First-principles data

zinc-blende Si$_{0.5}$Ge$_{0.5}$ (F-43m), (110) surface, film thickness: 7.8 Å, termination: H | PET-MAD-S 1.6 (machine-learned potential) | surface energy relative to the bulk and H2 molecules: 0.316 J/m²
3C-CSi (F-43m), (110) surface, film thickness: 9.2 Å, termination: H | WC (remark: doubtful: it includes the strain energy of another functional's geometry) | surface energy relative to the bulk and H2 molecules: -0.088 J/m²
diamond-cubic Ge (Fd-3m), (111) surface, 16.6 Å film, hydrogen-capped | PBE | surface energy relative to the bulk and H2 molecules: 0.297 J/m²